Computed values

Formula & Symmetry & Functional & Cell length a [Å] & Unit cell dimension b [Å] & c lattice constant [Å] & Crystal density [g cm⁻³] & Mean nearest-neighbor separation [Å] & Minimum distance between any two atoms [Å] \\
\hline
SnSSe & Imma & DFT-r2SCAN & 7.470 & 7.691 & 10.62 & 5.000 & 2.630 & 2.592 \\